PBEsol on rescaled r2SCAN geometries predicts that interstitial B in Mo2C (space group Pbcn) (most stable site, B next to 6 Mo and 2 C, B taken from B2H6 with release of H2) (remark: not checked against measurements) has a dissolution energy neglecting zero-point vibrations of 0.72 eV and a dissolution energy with r2SCAN zero-point correction of 0.41 eV.
optB86b-vdW on r2SCAN geometries gives Ta on the Si site (Ta(Si)) in dipalladium silicide (Pd2Si) (space group P-62m, No. 189) (lowest of the nonequivalent sites, elemental-reference or zero-vacancy-energy bounds for the rich limits, equilibrium with other compounds disregarded) (remark: not checked against measurements) a defect formation energy of dissolved Ta, Pd-rich chemical potentials, bulk Ta reference of -0.29 eV and a defect formation energy of dissolved Ta, Si-rich chemical potentials, bulk Ta reference of 1.73 eV.
PBEsol on r2SCAN geometries gives Ga on the Ti site (Ga(Ti)) in pentatitanium trisilicide (Ti5Si3) (space group P63/mcm, No. 193) (lowest of the nonequivalent sites, elemental-reference or zero-vacancy-energy bounds for the rich limits, equilibrium with other compounds disregarded) (remark: not checked against measurements) a defect formation energy of dissolved Ga, Ti-rich chemical potentials, bulk Ga reference of 1.64 eV and a defect formation energy of dissolved Ga, Si-rich chemical potentials, bulk Ga reference of 0.29 eV.
r2SCAN+rVV10 on rescaled r2SCAN geometries gives O trapped at a vacancy of Si in VSi2 (space group P6222) (O next to 1 Si and 2 V, including the vacancy's formation, O taken from O2 gas, removed Si referred to the pure element) (remark: not checked against measurements) a dissolution energy neglecting zero-point vibrations of 0.39 eV and a dissolution energy with r2SCAN zero-point correction of 0.43 eV.
optB86b-vdW on r2SCAN geometries gives Nb on the Ru site (Nb(Ru)) in Ru2Al3 (space group I4/mmm, No. 139) (remark: not checked against measurements) a Nb impurity formation energy, referenced to bulk Nb and bulk Ru of 1.73 eV.
PBEsol on r2SCAN geometries gives Ti on the Al site (Ti(Al)) in IrAl (space group Pm-3m, No. 221) (remark: not checked against measurements) a Ti impurity formation energy, referenced to bulk Ti and bulk Al of 0.15 eV.
PBEsol on r2SCAN geometries gives Zn on the Al site (Zn(Al)) in Ni2Al3 (space group P-3m1, No. 164) (lowest of the nonequivalent sites, elemental-reference or zero-vacancy-energy bounds for the rich limits, equilibrium with other compounds disregarded) (remark: not checked against measurements) a defect formation energy of dissolved Zn, Ni-rich chemical potentials, bulk Zn reference of -0.26 eV and a defect formation energy of dissolved Zn, Al-rich chemical potentials, bulk Zn reference of 0.78 eV.
PBEsol on rescaled r2SCAN geometries predicts that an Ar interstitial defect (Ar(i)) in ScAl (space group Pm-3m, No. 221) (most stable interstitial site, Ar with 2 Al + 4 Sc neighbours, Al host atoms relaxed away from ideal sites, relative to a free Ar atom) (remark: not checked against measurements) has a dissolution energy neglecting zero-point vibrations of 7.01 eV and a dissolution energy with r2SCAN zero-point correction of 7.06 eV.
RPBE on rescaled r2SCAN geometries predicts that F bound to the Nb vacancy in Nb4N3 (space group I4/mmm, No. 139) (energetically preferred Nb site, 5 Nb and 12 N around F, vacancy creation energy counted, F supplied by HF giving off H2, removed Nb transferred to its elemental reservoir) (remark: not checked against measurements) has a dissolution energy neglecting zero-point vibrations of 1.53 eV and a dissolution energy with r2SCAN zero-point correction of 1.47 eV.
r2SCAN gives Ir interstitial in a-ZrO2 (charge state 0, averaged over the lowest-energy site in each cell) (remark: not checked against measurements; a learned potential made the glass) a solution energy relative to bulk Ir of 3.33 eV and a solution energy relative to a free Ir atom of -3.77 eV.
RPBE on r2SCAN geometries gives Pt interstitial in a-W64B20N16 (initial guess: largest voids, structure relaxed, mean across sites) (remark: not checked against measurements; a learned potential made the glass) a solution energy relative to bulk Pt of 0.32 eV.
PBEsol on r2SCAN geometries predicts that Fe on C's site in Ti2AlC (space group P63/mmc) (remark: not checked against measurements) has a Fe impurity formation energy, referenced to bulk Fe and diamond of 4.79 eV.